DFT results

the reaction OH* → H* + O* on Si-terminated tetragonal MoSi2(112) precovered with 12.1 O per nm² (supercell area of 1.24 nm²) was studied in r2SCAN+rVV10//rev-vdW-DF2 (remark: the same calculation in rev-vdW-DF2 missed its lab check on clean surfaces' barriers; the layer has a lower arrangement that the search missed; the barrier may be too high, as the path starts above the reactants' lowest state; the surface itself rearranges; may include a further rebuilding of the surface), where its transition-state destabilization relative to the clean surface, both energies referenced to the gas (positive = less stable) equals -0.22 eV.

Within optB88-vdW//rev-vdW-DF2, the reaction Ru(PhEt)(chd)* → Ru(chd)* + PhEt* on Ru(0001) precovered with 7.5 NH per nm² (1.59 nm² cell, PhEt: ethylbenzene, chd: 1,3-cyclohexadiene) (remark: the same calculation in rev-vdW-DF2 missed its lab check on clean surfaces' barriers; the clean surface's value is doubtful; DFT didn't follow the whole path; it binds differently on the clean surface) is found to have a transition-state destabilization relative to the clean surface, both energies referenced to the gas (positive = less stable) of 0.67 eV.

Within rev-vdW-DF2, the reaction H2O* + F* → HF* + OH* on Mo(110) precovered with 10.7 F per nm² (1.12 nm² cell) (remark: this method missed its lab check on clean surfaces' barriers; the layer has a lower arrangement that the search missed; the layer rearranges into a higher form than its reference, and a lower one may exist) is found to have a transition-state destabilization relative to the clean surface, both energies referenced to the gas (positive = less stable) of 0.18 eV.

Within rev-vdW-DF2, the reaction SiH2I2* → SiH2I* + I* on Si-terminated PtSi(011) (axes b < a < c) precovered with 3.8 CH2CHCH2 per nm² (1.58 nm² cell) (remark: this method missed its lab check on clean surfaces' barriers; the barrier may be too high, as the path starts above the reactants' lowest state; it binds differently on the clean surface) is found to have a transition-state destabilization relative to the clean surface, both energies referenced to the gas (positive = less stable) of 0.92 eV.

the reaction Cu(hfac)2* → Cu(CF3C(O)CC(CF3)O)(hfac)* + H* on Al-terminated θ-CuAl2(001) precovered with 15.9 Al per nm² (1.83 nm² cell, hfac: hexafluoroacetylacetonate) was studied in rev-vdW-DF2 (remark: this method missed its lab check on clean surfaces' barriers; only an estimate, as no saddle converged; it binds differently on the clean surface), where its transition-state destabilization relative to the clean surface, both energies referenced to the gas (positive = less stable) equals 1.67 eV.

the reaction Ir(acac)3* + O* → Ir(CH3C(O)CC(CH3)O)(acac)2* + OH* on Ir(111) precovered with 5.0 O per nm² (1.61 nm² cell, acac: acetylacetonate) was studied in RPBE//rev-vdW-DF2 (remark: the barrier may be too high, as the path starts above the reactants' lowest state; the clean surface was searched harder than the layer; the clean surface's cell may differ in width), where its transition-state destabilization relative to the clean surface, both energies referenced to the gas (positive = less stable) equals 0.35 eV.

the reaction SiH2I2* → SiHI2* + H* on Si-terminated CoSi2(111) precovered with 4.0 (Cp) per nm² (supercell area of 1.49 nm²) was studied in r2SCAN+rVV10//rev-vdW-DF2 (remark: the same calculation in rev-vdW-DF2 missed its lab check on clean surfaces' barriers; the clean surface's cell may differ in width; the clean surface's value is doubtful), where its transition-state destabilization relative to the clean surface, both energies referenced to the gas (positive = less stable) equals 0.64 eV.

Within RPBE//rev-vdW-DF2, HCOOH* → HCOO* + H* on Cp-precovered Rh(111) (1.9 Cp/nm²) (supercell area of 1.57 nm²) (remark: the clean surface's cell may differ in width) is found to have a transition-state destabilization relative to the clean surface, both energies referenced to the gas (positive = less stable) of -0.03 eV.

Within RPBE//rev-vdW-DF2, the reaction Al(CH3)3* → Al(CH3)2* + CH3* on Al-terminated RuAl(100) precovered with 6.5 CH3 per nm² (1.07 nm² cell) (remark: the layer rearranges into a higher form than its reference, and a lower one may exist; only an estimate, as no saddle converged; it binds differently on the clean surface) is found to have a transition-state destabilization relative to the clean surface, both energies referenced to the gas (positive = less stable) of 2.34 eV.

Within r2SCAN+rVV10//rev-vdW-DF2, the reaction AlH3(N(CH3)3)* → AlH3* + N(CH3)3* on Al/Ni-terminated NiAl(110) precovered with 6.4 Cl per nm² (supercell area of 0.94 nm²) (remark: the same calculation in rev-vdW-DF2 missed its lab check on clean surfaces' barriers; the search may have missed a lower arrangement of the layer; only an estimate, as no saddle converged; the clean surface's value is doubtful) is found to have a transition-state destabilization relative to the clean surface, both energies referenced to the gas (positive = less stable) of 0.03 eV.

Within optB88-vdW//rev-vdW-DF2, I transfer to the surface (SiI2* → SiI* + I*) on the Si-terminated C54-TiSi2(111) slab with a preadsorbed Si adlayer of 17.6 atoms nm⁻² (supercell area of 1.36 nm²) (remark: the same calculation in rev-vdW-DF2 missed its lab check on clean surfaces' barriers; the layer has a lower arrangement that the search missed; the surface itself rearranges; the layer rearranges into a lower form than its reference; the search may have missed a lower arrangement of the layer; the clean surface's value is doubtful) is found to have a transition-state destabilization relative to the clean surface, both energies referenced to the gas (positive = less stable) of -0.90 eV.

SiH4(ad) → SiH3(ad) + H(ad) on Co/Si-terminated CoSi(100) precovered with 8.5 × 10¹⁴ Cl atoms/cm² (supercell area of 1.17 nm²) was studied in optB88-vdW//rev-vdW-DF2 (remark: the same calculation in rev-vdW-DF2 missed its lab check on clean surfaces' barriers; the surface itself rearranges; it binds differently on the clean surface; the clean surface's value is doubtful), where its transition-state destabilization relative to the clean surface, both energies referenced to the gas (positive = less stable) equals 1.69 eV.